PBE+D3 gives 2H-SiC [P63mc] (initially wurtzite) (remark: doubtful: it includes the strain energy of another functional's geometry) an energy relative to the R3m phase of 3.21 meV/atom.